At the transition-state theory on r2SCAN+rVV10 level, the reaction GeH4(g) + Cl* → GeH3* + HCl(g) (exchange with a surface group; the two bonds swap partners) at a surface Si atom on Cl-covered Si(001)-2×1 (2.36 nm² cell) (remark: not checked against measurements) shows a log10 of the number of barrier crossings per second per free site from the gas at 1 Torr, 400 °C of -10.0, a log10 of the number of barrier crossings per second per free site from the gas at 1 Torr, 600 °C of -7.0, a log10 of the number of barrier crossings per second per free site from the gas at 1 Torr, 800 °C of -5.0 and a log10 of the number of barrier crossings per second per free site from the gas at 1 Torr, 1000 °C of -3.6. At the transition-state theory on RPBE//r2SCAN+rVV10 level, the reaction O-VOCl2* + H2O → O-VOCl(OH)* + HCl (co-reactant's ligand exchange; following O-H* + VOCl3 → O-VOCl2* + HCl; the grafted V is bonded to one O of the surface) on α-cristobalite SiO2(101) with 4.9 single silanols per nm² (1.63 nm² cell) (remark: r2SCAN+rVV10 missed its lab check on barriers; the products lie above the transition state) shows a log10 of the number of barrier crossings per second per free site from the gas at 1 Torr, 100 °C of -9.0, a log10 of the number of barrier crossings per second per free site from the gas at 1 Torr, 200 °C of -7.0, a log10 of the number of barrier crossings per second per free site from the gas at 1 Torr, 300 °C of -5.7, a log10 of the number of barrier crossings per second per free site from the gas at 1 Torr, 400 °C of -4.7, a common logarithm of the rate constant in s⁻¹ for the adsorbed reactant to cross the barrier at 100 °C of -1.8 and a common logarithm of the rate constant in s⁻¹ for the adsorbed reactant to cross the barrier at 200 °C of 1.0.